First-principles data

Ta$_4$Nb$_2$C$_3$ (P31m), neutral Nb$_\text{i}$ defect, supercell of 27 atoms; HISS+SOC; D(E) averaged from about 0.4 eV below to about 0.4 eV above E$_F$ 0.278 states/eV per atom
Au5In9Sn (Cm); HSE06; D(E) averaged from about 0.4 eV below to about 0.4 eV above E$_F$ 0.305 states/eV per atom
LiO$_8$ (P$\bar{1}$); HSE06+D3(BJ) (remark: doubtful: a missing or small moment may come from starting with too little spin, or none); D(E) averaged from about 0.4 eV below to about 0.4 eV above E$_F$ 0.172 states/eV per atom
Co$_2$Al$_3$Ga (Pn$\bar{3}$m); WC; D(E) averaged from about 0.4 eV below to about 0.4 eV above E$_F$ 0.605 states/eV per atom
YGa$_6$ (P4/nbm), neutral v$_\text{Ga}$ defect (3-fold site), supercell of 28 atoms; PBEsol; D(E) averaged from about 0.4 eV below to about 0.4 eV above E$_F$ 0.311 states/eV per atom
MnGaGe (P4/nmm), Sn$_\text{Ga}$ defect, sublattice concentration 1/8; r²SCAN; D(E) averaged from about 0.4 eV below to about 0.4 eV above E$_F$ 0.441 states/eV per atom; spin polarization ratio near the Fermi energy -26.73 %; max. atomic spin moment m$_s$ 3.442 μ_B
NbPd$_{12}$Sn$_3$ (P4/mmm), Sb$_\text{Sn}$ defect (site 2 of 2), sublattice concentration 1/6; OFR2; D(E) averaged from about 0.4 eV below to about 0.4 eV above E$_F$ 0.427 states/eV per atom
Ta$_2$NbW$_4$ (Cm); HSE06; D(E) averaged from about 0.4 eV below to about 0.4 eV above E$_F$ 0.556 states/eV per atom
CaMgLa$_2$ (P4/mmm), Sr$_\text{Ca}$ defect, sublattice concentration 1/8; r²SCAN; D(E) averaged from about 0.4 eV below to about 0.4 eV above E$_F$ 1.146 states/eV per atom
V$_3$RuRh$_4$ (Amm2); PBEsol; D(E) averaged from about 0.4 eV below to about 0.4 eV above E$_F$ 1.015 states/eV per atom
Pd$_2$Te$_3$ (R$\bar{3}$c), Br$_\text{Te}$ defect, sublattice concentration 1/18; HSE06; D(E) averaged from about 0.4 eV below to about 0.4 eV above E$_F$ 0.434 states/eV per atom
ZrTi3C2S2 (P3m1), neutral S vacancy (next to 6 Ti), 32-atom cell; SCAN+rVV10; D(E) averaged from about 0.4 eV below to about 0.4 eV above E$_F$ 0.346 states/eV per atom
Cr5MnSi2 (P-4m2), neutral Si-on-Cr antisite (site 2 of 2), 32-atom cell; PBEsol; D(E) averaged from about 0.4 eV below to about 0.4 eV above E$_F$ 0.778 states/eV per atom
La$_2$WMoC$_3$ (Cm), B$_\text{C}$ defect (next to 1 Mo and 1 W), 16.7% B doping; r²SCAN+SOC; D(E) averaged from about 0.4 eV below to about 0.4 eV above E$_F$ 0.507 states/eV per atom
CaPd$_2$Ga$_3$ (P6/mmm), neutral Ca$_\text{i}$ defect, supercell of 36 atoms; r²SCAN; D(E) averaged from about 0.4 eV below to about 0.4 eV above E$_F$ 0.398 states/eV per atom
Ir$_2$CoNi (I4/mmm), Pt$_\text{Ni}$ defect, sublattice concentration 1/8; r²SCAN; D(E) averaged from about 0.4 eV below to about 0.4 eV above E$_F$ 0.991 states/eV per atom; spin polarization ratio near the Fermi energy 8.08 %; net spin magnetisation per cell 32.38 μ_B; max. atomic spin moment m$_s$ 2.196 μ_B
Ti$_8$CN$_4$ (R$\bar{3}$m), Nb$_\text{Ti}$ defect (3-fold site), sublattice concentration 1/16; PBEsol; D(E) averaged from about 0.4 eV below to about 0.4 eV above E$_F$ 0.536 states/eV per atom
HfNb$_4$MoN$_6$ (R3); PBEsol; D(E) averaged from about 0.4 eV below to about 0.4 eV above E$_F$ 0.221 states/eV per atom; modulus of rigidity (Hill average) 204.3 GPa; E$_{VRH}$ 509.6 GPa; elastic stiffness constant C$_{11}$ 599.5 GPa; elastic stiffness constant C$_{12}$ 222.9 GPa; elastic stiffness constant C$_{13}$ 182.1 GPa
Ni3Ga7 (Im-3m), neutral Ni interstitial, 40-atom cell; HSE06; D(E) averaged from about 0.4 eV below to about 0.4 eV above E$_F$ 0.207 states/eV per atom
Au$_5$In (R32), Pb$_\text{In}$ defect, sublattice concentration 1/4; r²SCAN (remark: doubtful); D(E) averaged from about 0.4 eV below to about 0.4 eV above E$_F$ 0.322 states/eV per atom
CrPt$_9$Ga$_2$ (P4/mmm), Si$_\text{Ga}$ defect, sublattice concentration 1/8; r²SCAN; D(E) averaged from about 0.4 eV below to about 0.4 eV above E$_F$ 0.724 states/eV per atom; spin polarization ratio near the Fermi energy 26.31 %; net spin magnetisation per cell 11.71 μ_B; max. atomic spin moment m$_s$ 3.215 μ_B
PdNb$_2$S$_2$Se$_4$ (C2/m), neutral O$_\text{i}$ defect, supercell of 27 atoms; optB88-vdW; D(E) averaged from about 0.4 eV below to about 0.4 eV above E$_F$ 0.202 states/eV per atom
MoMnInC (P$\bar{3}$m1), Fe$_\text{Mn}$ defect, sublattice concentration 1/8; r²SCAN+rVV10; D(E) averaged from about 0.4 eV below to about 0.4 eV above E$_F$ 0.482 states/eV per atom; spin polarization ratio near the Fermi energy -17.57 %; net spin magnetisation per cell 19.03 μ_B; max. atomic spin moment m$_s$ 2.711 μ_B
Sc8P3S4O (R-3m); r²SCAN; D(E) averaged from about 0.4 eV below to about 0.4 eV above E$_F$ 0.395 states/eV per atom
HfPdAu$_2$ (Pmmn), neutral Hf$_\text{Au}$ defect, supercell of 32 atoms; optPBE-vdW; D(E) averaged from about 0.4 eV below to about 0.4 eV above E$_F$ 0.472 states/eV per atom
Ag$_5$Au$_3$ (Pmm2); r²SCAN; D(E) averaged from about 0.4 eV below to about 0.4 eV above E$_F$ 0.271 states/eV per atom
Zr$_4$NbN$_5$ (R$\bar{3}$m), neutral v$_\text{Zr}$ defect (site 2 of 2), supercell of 30 atoms; r²SCAN+SOC; D(E) averaged from about 0.4 eV below to about 0.4 eV above E$_F$ 0.310 states/eV per atom
Pd$_2$AgZn (P4/mmm), Ga$_\text{Zn}$ defect, 25% Ga doping; OFR2; D(E) averaged from about 0.4 eV below to about 0.4 eV above E$_F$ 0.265 states/eV per atom
Ba$_2$SnPbOs$_2$O$_{12}$ (C2); r²SCAN; D(E) averaged from about 0.4 eV below to about 0.4 eV above E$_F$ 0.302 states/eV per atom; ΔE$_{mix}$ vs. P312 BaPbOsO$_6$ and P312 BaSnOsO$_6$ -11.50 meV/atom
CaMg$_2$Cu$_2$ (I4/mmm), neutral Cu$_\text{i}$ defect, supercell of 25 atoms; r²SCAN+D3(BJ); D(E) averaged from about 0.4 eV below to about 0.4 eV above E$_F$ 0.437 states/eV per atom
PdPtSn (P$\bar{6}$2m), Zn$_\text{Sn}$ defect (next to 6 Pd and 3 Pt), sublattice concentration 1/9; r²SCAN+SOC; D(E) averaged from about 0.4 eV below to about 0.4 eV above E$_F$ 0.333 states/eV per atom
Sc$_4$RuCu$_2$Ga (R$\bar{3}$m), Sn$_\text{Ga}$ defect, sublattice concentration 1/4; BEEF-vdW; D(E) averaged from about 0.4 eV below to about 0.4 eV above E$_F$ 0.644 states/eV per atom